Computed values

self-trapped holes (a peroxide at charge +2) in amorphous In-Zn oxide (In:Zn = 5:1), Fermi level at the conduction band minimum, against the perfect film | r²SCAN (remark: a learned potential made the glass; not checked against measurements, and a related check on crystals missed) | standard deviation over sites of the formation energy at the VBM, charge +2 0.47 eV
galena (PbS) in Fm-3m, interstitial Fe | r²SCAN+rVV10 with HSE06 band edges (remark: a lower state may be missing; spin-orbit coupling matters here, and is left out; less sure for a partly filled d or f shell; a charge may not be stable; this method missed its lab check) | (2+/3+) thermodynamic transition level above the valence band edge 0.15 eV | (2+/3+) thermodynamic transition level below the conduction band edge 0.66 eV
the reaction NiHCl* → NiCl* + H* on Al-terminated NiAl(100) | optB88-vdW//rev-vdW-DF2 (remark: the same calculation in rev-vdW-DF2 missed its lab check) | barrier height from the adsorbed reactant to the transition state 0.61 eV
fluorinated anatase TiO2(101), with 10.3 F per nm², reaction Ti* + 4 F* + 2 HNMe2(g) → Ti vacancy + TiF2(NMe2)2(g) + 2 HF(g) at a top Ti atom (originally bonded to 4 O and 2 F), 1.16 nm² cell | RPBE//r²SCAN+rVV10 (remark: r2SCAN+rVV10 missed its lab check on which materials etch) | net reaction energy per atom removed 3.14 eV
In-Ga-O in the amorphous phase (In:Ga at. ratio 1:5), O atom (bonded to 2 In and 2 Ga; 3.39 Å from the defect) at interstitial H (charge -1; as a hydroxyl; nearest metals Ga at 2.5 Å, Ga at 2.5 Å, Ga at 2.6 Å, Ga at 2.6 Å and Ga at 2.9 Å) | HSE06 on r²SCAN geometries (remark: such values missed their lab check; a learned potential made the glass; metals trap two of the electrons, and in HSE06 such forms are almost never as stable as charge +1; includes a lasting rearrangement of the glass) | oxygen-17 quadrupolar coupling C_Q -2.83 MHz
aminated monoclinic HfO2(001), with 3.8 bridging NH2 and 3.8 bridging OH per nm², then modified (added HF: 0.9 per nm²), recoil ejection of Hf(NH3) from the surface, kick along the outward normal to the group Hf(NH3) as a whole, which has 5 Hf-O and 1 Hf-F bonds to the surface and whose Hf lies 2.72 Å below the highest atom, 1.06 nm² cell at 0 K | r²SCAN+rVV10 on r²SCAN geometries (remark: not checked against measurements) | unrelaxed removal energy of neutral Hf(NH3) (all atoms fixed) 25.34 eV
pristine cobalt (0001) substrate, surface Co atom (bonded to 9 Co, and to W of the adsorbate; level with the adsorbate-free surface's top heavy atom; one of 2 alike) beside the adsorbed product of the step W(CO)5* → W(CO)4* + CO* (earlier: W(CO)6 dissociates at its bond to CO), coverage 1.19 per nm² | r²SCAN+rVV10 (remark: the product may have lower forms) | minimum Co–Co bond length 2.40 angstrom | d_max(Co–Co) 2.53 angstrom | Co–W bond length to the adsorbate 2.60 angstrom
adsorbed Ag monomer on Rh(111) stretched biaxially by 3% | transition-state theory on r²SCAN+rVV10 with PBEsol's prefactor (remark: not checked against measurements; the slab's magnetism may be an artefact) | hopping rate per path in the easiest direction at 25 °C 3.4e+10 s⁻¹
sapphire (alumina), Zn incorporated on the Al sublattice neighboring the O vacancy, charge 0, spin 1/2, about C1 symmetry, nucleus: O with 3 Al at 1.80 to 1.94 Å and 1 Zn at 2.17 Å, 2.17 Å from the atom with the most spin | DD-PBE0 on HSE06 geometries (remark: the sign means little, as η is near 1) | ¹⁷O quadrupole coupling constant 2.76 MHz
Mo(N(CH3)2)3 on an Mo(321) slab with 13.2 O per nm² preadsorbed, 1.67 nm² cell | r²SCAN+rVV10//rev-vdW-DF2 (remark: the same calculation in rev-vdW-DF2 missed its lab check on clean surfaces; the layer has a lower arrangement that the search missed) | E_form using solid Mo and CH4, NH3 and H2 gases as references 3.56 eV
gaseous WO2(NH2)2, name: diamidodioxotungsten | G0W0@ωB97X-D3(BJ)//ωB97X-D3(BJ) (remark: not checked against measurements) | vertical ionization energy from occupied level 1 (counted from the HOMO, degenerate levels as one) 10.1 eV | vertical ionization energy from occupied level 2 (counted from the HOMO, degenerate levels as one) 11.0 eV | vertical ionization energy from occupied level 3 (counted from the HOMO, degenerate levels as one) 11.1 eV | vertical ionization energy from occupied level 4 (counted from the HOMO, degenerate levels as one) 11.9 eV | vertical ionization energy from occupied level 5 (counted from the HOMO, degenerate levels as one) 12.8 eV | vertical ionization energy from occupied level 6 (counted from the HOMO, degenerate levels as one) 13.3 eV
fluorinated wurtzite ZnO(10-10) (F coverage 11.9 nm⁻²), surface Zn atom (bonded to 3 F and O, and to F of the adsorbate; 1.2 Å below the adsorbate-free surface's top heavy atom) beside reacted NF3 (split into NO (with O from the slab, with no bond to the surface) and 3 × F (on Zn)), coverage 0.75 per nm² | PBEsol ΔSCF on r²SCAN+rVV10 geometries (remark: its lab check passed, but had no case like this; the surface is metastable, as it has a lower form; other products may be lower) | binding energy offset of the zinc 2p3/2 photoemission peak from the substrate's own peak 0.53 eV
HfO2(-111) (monoclinic, fluorinated surface, 18.3 F/nm²), reaction HfCl2* + F* + SiCl4(g) → HfCl3* + SiFCl3(g) at a top Hf atom (originally bonded to 6 F; already out on the surface, 6.3 Å from its lattice site), in a rebuilt form of the surface, 1.31 nm² cell | ωB97M-V//r²SCAN+rVV10 (remark: not checked against measurements; the surface has many rebuilt forms, and lower ones may exist; the surface is metastable, as it has a lower form) | reaction energy of ligand uptake -0.28 eV
interstitial H in non-crystalline In-W oxide of metal ratio In:W = 14:1 | HISS (remark: a learned potential made the glass; the activation energy is too high, to judge by measurements on In-Ga-Zn oxides) | standard deviation across samples of the long-range diffusion barrier starting from the lowest-energy site, charge +1 0.20 eV
O vacancy near the amorphous SiO2/β-Ga2O3(-201) interface, 1.3 Å into the amorphous SiO2 from interface 2, at a site bonded to 2 Si | r²SCAN (remark: one site in one model; the same calculation in HSE06 missed its lab check) | (+2/0) defect level above EV of β-Ga2O3 2.42 eV
α-cristobalite SiO2(101) surface with 4.9 single silanol groups/nm², reaction O-SiH2(NEt2)* + H2O2 → O-SiH2(OOH)* + HNEt2 (co-reactant's ligand exchange; following O-H* + SiH2(NEt2)2 → O-SiH2(NEt2)* + HNEt2; the grafted Si is bonded to one O of the surface), 1.63 nm² cell | transition-state theory on HSE06-D3(BJ)//r²SCAN+rVV10 (remark: r2SCAN+rVV10 missed its lab check on barriers; other bonds change too) | log10 of the first-order rate constant in s⁻¹ for barrier crossing from the adsorbed state at 300 °C 8.7 | log10 of the first-order rate constant in s⁻¹ for barrier crossing from the adsorbed state at 400 °C 9.3
EtCp adsorbed on Si-terminated NiSi2(111) precovered with 15.6 Si per nm², 1.15 nm² cell | optB88-vdW//rev-vdW-DF2 (remark: the same calculation in rev-vdW-DF2 missed its lab check on clean surfaces) | formation energy ΔEf with respect to gaseous CH4 and H2 5.52 eV
missing aluminum atom near the interface of Al0.5Ga0.5N coherently grown on GaN(0001), 1.0 Å into the Al0.5Ga0.5N from interface 2, the N face, (000-1), of GaN against Al0.5Ga0.5N, at a site bonded to 4 N | HSE06 (remark: one site in one model; a metastable level; a broken-symmetry spin state; this method missed its lab check) | +1/0 trap level above the GaN valence band edge 0.63 eV | (+1/0) charge transition level below the CBM of GaN 2.58 eV | +1/0 trap level above the Al0.5Ga0.5N valence band edge 1.00 eV | (+1/0) charge transition level below the CBM of Al0.5Ga0.5N 3.15 eV
ordered Ga0.5Al0.5Sb in P-4m2, Ir incorporated on the Al sublattice, an ordered alloy | HSE06 (remark: a lower state may be missing) | emission FWHM at 300 K for hole capture in charge state -1 0.19 eV
all-amorphous HfO2-on-In3GaZn2O8 stack, O atom (bonded to 4 Hf at 2.21 to 2.32 Å; 2.9 Å from the defect's centre; 3.2 Å into the amorphous HfO2 from the interface) at an O vacancy (charge +2; 0.4 Å into the amorphous HfO2 from the interface) in a stack | PBEsol ΔSCF on HSE06 geometries (remark: atoms' shifts narrowly missed their lab check; one small model of the interface; includes a wider rearrangement of the stack; atoms move off their sites) | ΔEB(O 1s) referenced to the average line position inside the a-HfO2 layer without the defect 0.22 eV | O 1s binding energy shift due to initial-state effects, relative to the line averaged over the interior of the amorphous HfO2 before the defect is introduced 0.39 eV | final-state relaxation component of the oxygen 1s photoemission shift from the average line inside the amorphous HfO2 before the defect is introduced -0.17 eV
perovskite SrTiO3 with 4 Ba for Sr in 8 formula units, one quasi-random cell, (110) film at 0% biaxial strain, space group Cc, pseudocubic axes a ≤ b | r²SCAN+rVV10 (remark: this method missed its lab check; for one orientation of the dopants; the cell is polar, so this may be a frozen ferroelectric's response; r2SCAN+rVV10 missed a lab check of how strain shifts anatase's soft mode; omits the quantum motion that keeps real SrTiO3 non-polar) | soft-mode frequency along the a axis 143 cm⁻¹ | soft-mode frequency along the b axis 143 cm⁻¹ | frequency of the soft mode polarized along c 101 cm⁻¹ | fraction of the a-axis ionic permittivity due to the soft mode 0.36 | fraction of the b-axis ionic permittivity due to the soft mode 0.36 | ratio of the soft-mode dielectric strength to the ionic permittivity along c 0.14
c-BN:Ge (F-43m) with Ge_N on 1.56% of N sites, 1.3×10²¹ cm⁻³, periodic array of neutral dopants, at the undoped r2SCAN lattice, site symmetry 3m, no spin-orbit coupling | LAK on r²SCAN geometries (remark: not checked against measurements; another form is close in energy, and other methods may prefer it) | computed band center of the lowest spin-majority impurity band in the band gap, measured from the valence band maximum 1.43 eV | computed lower edge of the lowest majority-spin in-gap impurity band relative to the VBM 1.19 eV | computed E_top − E_VBM of the lowest majority-spin in-gap impurity band 1.74 eV | occupancy f of the lowest majority-spin impurity band (IB) in the gap 100 % | Ge-projected weight of the lowest spin-majority gap impurity band 32 % | projection onto Ge's neighbours of the lowest-lying spin-majority in-gap impurity band 28 %
aluminum (Al) in Fm-3m, atomic carbon adsorbed on the (111) surface, unreconstructed, with the B step (close-packed, with a triangular microfacet), on the vicinal (332) surface with terraces 13.1 Å wide, one C per 8.5 Å of step | RPBE on rescaled PBEsol geometries (remark: the same calculation in r2SCAN+rVV10 missed its lab check; sensitive to the k-mesh) | terrace-to-step segregation energy (lowest-energy site on each, positive for enrichment at steps) 0.21 eV | change in step formation energy per unit length when C moves from a terrace site to a step site -25 meV/Å | base-10 logarithm of the occupation of the most favourable step site relative to the most favourable terrace site (dilute Boltzmann approximation, 25 °C) 3.6 | base-10 logarithm of the occupation of the most favourable step site relative to the most favourable terrace site (dilute Boltzmann approximation, 200 °C) 2.3 | base-10 logarithm of the occupation of the most favourable step site relative to the most favourable terrace site (dilute Boltzmann approximation, 400 °C) 1.6
a-Si3N4 surface model with 4.3 NH2 sites and 4.3 NH sites per nm², etch step (*N)2(*NH)SiF + HF(g) + HF(g) → (*N)(*NH)SiF2 + *NH + HF(g) (HF breaking the Si-N back bond (to *N), with a second HF as the proton's relay), at the Si that starts bonded to F at 1.61, N at 1.70, N at 1.78 and N at 1.82 Å, whose 1.78 Å bond breaks, 1.16 nm² cell | HSE06-D3(BJ)//r²SCAN+rVV10 (remark: r2SCAN+rVV10 missed its lab check on barriers; a higher saddle may lie on the way; a proton is already shared or passed in the adsorbed state; its edge-sharing tetrahedra may be unusually reactive; one patch of a glass that a learned potential made; one site of one small amorphous model; the surface is metastable, as it has a lower form) | energy barrier from the adsorbed reactants to the transition state 1.68 eV